Simulation summary

amorphous InGaZnO4 of low density (5.53 g/cm³), In atom (bonded to 5 O at 2.10 to 2.24 Å), defect-free, quenched sample 5 | r²SCAN (remark: such values missed their lab check, which had only other elements; a learned potential made the glass) | QCC C_Q for In-115 -143 MHz | EFG asymmetry parameter η 0.23